Within rev-vdW-DF2, YLuO2I2 in P4mm, No. 99 is found to have a total magnetic moment per atom of 0.0 μB per atom.
Co2ZrSi2 in I4/mmm, No. 139 was studied in r²SCAN, where its total magnetic moment per atom equals 0.0 μB per atom.
Cr2AlNa3O6 in Cm, No. 8 was studied in PBE, where its total magnetic moment per atom equals 0.0 μB per atom.
Ni2TiCaSb2 in P-4m2, No. 115 was studied in PBE, where its total magnetic moment per atom equals 0.0 μB per atom.